{"formula": "HfWZr₂Si₄", "sg": "Pm", "xc": "r²SCAN", "lattice constant a [Å]": 5.163, "lattice constant b [Å]": 3.778, "lattice constant c [Å]": 6.736, "density [g/cm³]": 8.309, "mean distance to the nearest neighbour [Å]": 2.546, "β of the conventional cell [°]": 91.49}
{"formula": "HfPtSiP", "sg": "P4/nmm", "xc": "r²SCAN", "density of states within about 0.2 eV of the Fermi level [states/eV per atom]": 0.416}
{"formula": "Ta2Nb5VN8", "sg": "P3m1", "case": "at 6 GPa", "xc": "r²SCAN", "volume [Å³ per atom]": 12.4}
{"formula": "zinc-blende HgSe", "sg": "F-43m", "case": "-1.2% biaxial strain in the (111) plane", "xc": "PET-MAD-S 1.6 (machine-learned potential)", "energy relative to the unstrained cell [meV/atom]": 1.927, "mean in-plane stress, positive in tension [GPa]": -0.854}